Simulation summary

Q: What does ωB97X-D3(BJ) give for gaseous ZrEt4 (name: tetraethylzirconium)?
A: The charge on the Zr atom from Hirshfeld population analysis (HPA) is 0.69 e and the Hirshfeld charge on each ethyl group is -0.18 e.

Q: What does r2SCAN-D4//ωB97X-D3(BJ) give for the gas-phase ion-pair formation e⁻ + GaMe(OSiMe3) → Ga(OSiMe3)⁺ + CH3⁻ + e⁻ (remark: not checked against measurements)?
A: The 0 K thermochemical threshold energy is 9.53 eV.